## transition state 3 for the NH2O⁻-mediated scission of the Si–Si bond in SiH(SiH3)F–SiH3 (model cluster for Si) in water, 3 further explicit waters, etchant at 1 mol/L, associative path; at this point: Si-O forms
ωB97M-V/SMD//B3LYP-D4 results
IAO-derived charge of the silicon center: 1.25 e
charge of the departing Si atom in the intrinsic atomic orbital basis: -0.33 e

## third transition state for cleavage of the Si-Ge bond of Si(GeH3)3-GeH3, a cluster model of SiGe, by OH⁻ in the presence of N(CH3)4⁺ in aqueous solution, 3 further explicit waters, etchant at 1 mol/L, its parts already together, associative path; at this point: H transfer
ωB97M-V/SMD//B3LYP-D4 results
IAO-derived charge of the silicon center: 0.63 e
charge of the departing Ge atom in the intrinsic atomic orbital basis: -0.12 e